{"formula": "BaSr3F8", "sg": "Pm-3m", "case": "V on Sr's site", "xc": "DD-RSH-CAM", "(0/-) level relative to the valence band maximum [eV]": 10.58, "(0/-) level's depth below the conduction band minimum [eV]": 1.90, "(-/3-) level relative to the valence band maximum [eV]": 11.78, "(-/3-) level's depth below the conduction band minimum [eV]": 0.70}